Computed values

Calculations on Pt4CuSn (space group C2/m) with MACE-MPA-0 (machine-learned potential) yield a lowest optical phonon at the zone centre (negative if imaginary) of 65.41 cm⁻¹.
Calculations on PdPtSi$_{2}$ (space group P2$_{1}$/m, #11) with DFT-PBEsol yield a lowest optical phonon at the zone centre (negative if imaginary) of 65.73 cm⁻¹.
With DFT-PBEsol, we obtain for Fe$_{3}$RuTi$_{4}$ (space group P4/mmm, #123) a lowest optical phonon at the zone centre (negative if imaginary) of 86.10 cm⁻¹.
Calculations on Mn$_{3}$MoTi$_{2}$ (space group P4/mmm, #123) with DFT-PBEsol yield a lowest optical phonon at the zone centre (negative if imaginary) of 108.7 cm⁻¹.
With MACE-MPA-0 (machine-learned potential), we obtain for Ru$_{6}$V$_{5}$Mg (space group Immm, #71) a lowest optical phonon at the zone centre (negative if imaginary) of 109.6 cm⁻¹.
With DFT-PBEsol, we obtain for PdRb$_{2}$O$_{2}$ (space group Immm, #71) a lowest optical phonon at the zone centre (negative if imaginary) of 64.65 cm⁻¹.
With MACE-MPA-0 (machine-learned potential), we obtain for Mo$_{6}$Nb (space group R$\bar{3}$m, #166) a lowest optical phonon at the zone centre (negative if imaginary) of 162.6 cm⁻¹.
With PET-OMat-S (machine-learned potential), we obtain for PtLaGeSi (space group P2$_{1}$/m, #11) a lowest optical phonon at the zone centre (negative if imaginary) of 52.58 cm⁻¹.
With MACE-MPA-0 (machine-learned potential), we obtain for In$_{3}$HfSc$_{2}$ (space group P4/mmm, #123) a lowest optical phonon at the zone centre (negative if imaginary) of 58.95 cm⁻¹.
With PET-OMat-S (machine-learned potential), we obtain for Zn$_{3}$CuPt (space group C2/c, #15) a lowest optical phonon at the zone centre (negative if imaginary) of 50.18 cm⁻¹.
With PET-OMAD-S (machine-learned potential), we obtain for HgAg$_{2}$GeSe$_{2}$Te$_{2}$ (space group Fmm2, #42) a lowest optical phonon at the zone centre (negative if imaginary) of 15.90 cm⁻¹.
With PET-OMat-S (machine-learned potential), we obtain for YZrN2 (space group P4/mmm) a lowest optical phonon at the zone centre (negative if imaginary) of 195.7 cm⁻¹.
Calculations on Cu$_{2}$NiMg$_{4}$ (space group R$\bar{3}$m, #166) with DFT-PBEsol yield a lowest optical phonon at the zone centre (negative if imaginary) of 91.69 cm⁻¹.
Calculations on AgRhTi$_{4}$ (space group P4/mmm, #123) with SevenNet-0 (machine-learned potential) yield a lowest optical phonon at the zone centre (negative if imaginary) of 64.94 cm⁻¹.
With MACE-MPA-0 (machine-learned potential), we obtain for Co$_{6}$Nb$_{5}$Ta$_{2}$ (space group R$\bar{3}$m, #166) a lowest optical phonon at the zone centre (negative if imaginary) of 69.39 cm⁻¹.
Calculations on Sn$_{2}$CuCo (space group P$\bar{6}$m2, #187) with DFT-r2SCAN yield a lowest optical phonon at the zone centre (negative if imaginary) of 78.66 cm⁻¹.
With PET-OMat-S (machine-learned potential), we obtain for MgHfPt2Bi2 (space group I-42d) a lowest optical phonon at the zone centre (negative if imaginary) of 55.62 cm⁻¹.
Calculations on Zn$_{6}$Y$_{2}$Ge$_{3}$ (space group P$\bar{6}$2m, #189) with PET-MAD-S 1.6 (machine-learned potential) yield a lowest optical phonon at the zone centre (negative if imaginary) of 61.53 cm⁻¹.
With SevenNet-l3i5 (machine-learned potential), we obtain for VMn$_{2}$S$_{4}$ (space group C2/m, #12) a lowest optical phonon at the zone centre (negative if imaginary) of 100.0 cm⁻¹.
Calculations on AgAu$_{4}$Ni (space group P4/mmm, #123) with MACE-MPA-0 (machine-learned potential) yield a lowest optical phonon at the zone centre (negative if imaginary) of 42.21 cm⁻¹.
Calculations on NiMn$_{2}$Cr (space group P4/mmm, #123) with MEAM (force field) yield a lowest optical phonon at the zone centre (negative if imaginary) of 167.0 cm⁻¹.
Calculations on Mo$_{3}$Ti$_{3}$Ge$_{2}$Si (space group P$\bar{6}$2m, #189) with SevenNet-l3i5 (machine-learned potential) yield a lowest optical phonon at the zone centre (negative if imaginary) of 114.9 cm⁻¹.
Calculations on NbRh5In4 (space group P4/mmm) with MACE-MPA-0 (machine-learned potential) yield a lowest optical phonon at the zone centre (negative if imaginary) of 46.19 cm⁻¹.
With MACE-MPA-0 (machine-learned potential), we obtain for Al$_{5}$Rh$_{4}$Ta (space group P4/mmm, #123) a lowest optical phonon at the zone centre (negative if imaginary) of 66.95 cm⁻¹.
Calculations on NiLa$_{2}$ (space group C2/m, #12) with DFT-PBEsol yield a lowest optical phonon at the zone centre (negative if imaginary) of 48.13 cm⁻¹.
Calculations on AgAs$_{2}$ (space group P2$_{1}$/c, #14) with PET-OMAD-S+D3(BJ) (machine-learned potential) yield a lowest optical phonon at the zone centre (negative if imaginary) of 37.37 cm⁻¹.
Calculations on Ga$_{8}$Co$_{2}$Mn (space group Cmmm, #65) with DFT-PBEsol yield a lowest optical phonon at the zone centre (negative if imaginary) of 77.62 cm⁻¹.
Calculations on Cd4HgS4Se (space group R3m) with Stillinger-Weber (force field) yield a lowest optical phonon at the zone centre (negative if imaginary) of 41.83 cm⁻¹.
With DFT-PBEsol, we obtain for LaPdIn4 (space group Cmcm) a lowest optical phonon at the zone centre (negative if imaginary) of 44.46 cm⁻¹.
With PET-OMat-S+D3(BJ) (machine-learned potential), we obtain for MgCd4S3Te2 (space group I-4m2) a lowest optical phonon at the zone centre (negative if imaginary) of 30.71 cm⁻¹.
Calculations on CrTiHf$_{2}$C$_{4}$ (space group C2/m, #12) with DFT-r2SCAN yield a lowest optical phonon at the zone centre (negative if imaginary) of 151.1 cm⁻¹.
With PET-OMAD-S (machine-learned potential), we obtain for Sc6IrAg5 (space group Cmmm) a lowest optical phonon at the zone centre (negative if imaginary) of 48.00 cm⁻¹.